When CaPdSb (Pnma) (anion: Sb) is calculated with r2SCAN, the hydrolysis energy (forming SbH3) is -0.65 eV per H₂O.